First-principles data

We ran LDA on ZrFe<sub>4</sub>Si<sub>2</sub> (space group P4<sub>2</sub>/mnm, No. 136) and found that its total magnetic moment per atom is 0.51 μ_B/atom.
When Rh<sub>3</sub>Co<sub>4</sub> (space group R-3m, No. 166) is calculated with PBEsol, the total magnetic moment per atom is 1.15 μ_B/atom.
When the (001) rock-salt neptunium monosulfide surface (slab thickness = 8.1 Å) is calculated with PBEsol+D4, the total magnetic moment per atom is 2.02 μ_B/atom.
When the (100) Rb<sub>4</sub>IrO<sub>4</sub> surface (space group I4/m, No. 87) (slab thickness = 12.2 Å) is calculated with r²SCAN (remark: not the ground state), the total magnetic moment per atom is 0.33 μ_B/atom.
When RuAg<sub>6</sub>Pd<sub>2</sub> (space group Immm, No. 71) is calculated with TM, the total magnetic moment per atom is 0.22 μ_B/atom.
We ran PBEsol on the (010) TlFeBr<sub>3</sub> surface (space group Pnma, No. 62) (slab thickness = 3.8 Å) and found that its total magnetic moment per atom is 0.80 μ_B/atom.
We ran HSE06 on the (100) La<sub>2</sub>Fe<sub>2</sub>O<sub>3</sub>S<sub>2</sub> surface (space group I4/mmm, No. 139) (slab thickness = 5.9 Å) and found that its total magnetic moment per atom is 0.81 μ_B/atom.
When a 2D sheet of Hf<sub>2</sub>VS<sub>3</sub>Se<sub>3</sub> (space group Cm, No. 8) (layer count 2) is calculated with rVV10, the total magnetic moment per atom is 0.12 μ_B/atom.
When Ni<sub>4</sub>SnSiO<sub>8</sub> (space group F-43m, No. 216) is calculated with PBEsol+SOC, the total magnetic moment per atom is 0.57 μ_B/atom.
We ran PBEsol on the (100) PrMn<sub>2</sub>Ge<sub>2</sub> surface (space group I4/mmm, No. 139) (slab thickness = 3.9 Å) (remark: doubtful) and found that its total magnetic moment per atom is 1.68 μ_B/atom.
We ran HSE06 on the (001) Y<sub>2</sub>FeC<sub>2</sub> surface (space group C2/m, No. 12) (slab thickness = 5.6 Å) and found that its total magnetic moment per atom is 0.51 μ_B/atom.
We ran r²SCAN on TiCoNiCu (space group P4mm, No. 99) and found that its total magnetic moment per atom is 0.13 μ_B/atom.
We ran r²SCAN on FeIr<sub>2</sub>Rh (space group I4/mmm, No. 139) and found that its total magnetic moment per atom is 0.88 μ_B/atom.
When YCuMnTe<sub>3</sub> (space group Cmcm, No. 63) is calculated with LDA, the total magnetic moment per atom is 0.80 μ_B/atom.
We ran PBEsol on the (10-10) hexagonal FeNiGe surface (slab thickness = 10.4 Å) (remark: not the ground state) and found that its total magnetic moment per atom is 0.79 μ_B/atom.
We ran PBEsol on Mn<sub>3</sub>Cr<sub>5</sub>Co (space group Imm2, No. 44) and found that its total magnetic moment per atom is 0.34 μ_B/atom.
When a sheet of Sn2NiF6 (space group P-3) (2 layers) is calculated with HSE06, the total magnetic moment per atom is 0.22 μ_B/atom.
When the (010) MnBiS<sub>2</sub>Cl surface (space group Pnma, No. 62) (slab thickness = 7.7 Å) is calculated with r²SCAN+rVV10 (remark: not the ground state), the total magnetic moment per atom is 1.00 μ_B/atom.
When Fe<sub>2</sub>CoNi<sub>4</sub> (space group I4/mmm, No. 139) is calculated with r²SCAN+rVV10, the total magnetic moment per atom is 1.45 μ_B/atom.
When the (110) UCo surface (space group I2<sub>1</sub>3, No. 199) (slab thickness = 4.4 Å) is calculated with r²SCAN (remark: doubtful), the total magnetic moment per atom is 0.87 μ_B/atom.
When the (100) Cr<sub>2</sub>As surface (space group P4/nmm, No. 129) (slab thickness = 8.7 Å) is calculated with LDA (remark: doubtful), the total magnetic moment per atom is 0.83 μ_B/atom.
When Sc4Ru3Fe (space group I4/mmm) is calculated with r²SCAN, the total magnetic moment per atom is 0.30 μ_B/atom.
We ran BLYP on the (10-10) Cs<sub>2</sub>LiCrBr<sub>6</sub> surface (space group P-3m1, No. 164) (slab thickness = 12.9 Å) and found that its total magnetic moment per atom is 0.30 μ_B/atom.
When the (10-10) surface of PdNi5 (space group P-3m1) (6.6 Å film) is calculated with r²SCAN+rVV10, the total magnetic moment per atom is 0.70 μ_B/atom.
When Ti<sub>2</sub>CoGa<sub>3</sub> (space group P6<sub>3</sub>/mmc, No. 194) is calculated with HSE06, the total magnetic moment per atom is 0.56 μ_B/atom.
We ran r²SCAN on the (11-20) Co<sub>3</sub>AgCu<sub>2</sub> surface (space group P3m1, No. 156) (slab thickness = 6.4 Å) and found that its total magnetic moment per atom is 0.96 μ_B/atom.
When the (001) Fe<sub>2</sub>Pt<sub>2</sub>Pd<sub>5</sub> surface (space group C2/m, No. 12) (slab thickness = 7.8 Å) is calculated with PBEsol, the total magnetic moment per atom is 0.99 μ_B/atom.
When TaNbCr<sub>3</sub>Co (space group P2/m, No. 10) is calculated with BEEF-vdW, the total magnetic moment per atom is 0.28 μ_B/atom.
We ran MS-B86bl on DyPd₂Sn (space group Fm-3m) and found that its total magnetic moment per atom is 1.21 μ_B/atom.
When a thin film exposing the (100) face of MnAu<sub>3</sub> (approx. thickness 8 Å, Ag instead of the outermost Au) is calculated with r²SCAN, the total magnetic moment per atom is 1.11 μ_B/atom.
We ran HSE06 on the (001) NpS<sub>2</sub> surface (space group P4/nmm, No. 129) (slab thickness = 22.4 Å) and found that its total magnetic moment per atom is 1.24 μ_B/atom.
We ran r²SCAN on the (110) RhPd<sub>4</sub>Ni<sub>4</sub> surface (space group I4/mmm, No. 139) (slab thickness = 16.8 Å) and found that its total magnetic moment per atom is 0.69 μ_B/atom.